Calculated properties

When one NH3 molecule on free-standing graphene with a six-atom hole (one ring) whose 6 rim atoms are replaced by N is calculated with r2SCAN+rVV10, the ZPE corr. at the pass-through TS vs. free gas is 0.086 eV.
We ran r2SCAN+rVV10 on one Ar atom on free-standing graphene with a six-atom hole (one ring) and found that its ZPE corr. at the pass-through TS vs. free gas is 0.017 eV.
We ran r2SCAN+rVV10 on one Cl2 molecule on free-standing monolayer h-BN with a ten-atom hole (two fused rings) whose 8 rim atoms each carry one H (the relaxed defect's two sides differ, and one is called the upper) (remark: the molecule can also react with the sheet) and found that its ZPE corr. at the pass-through TS vs. free gas is 0.022 eV.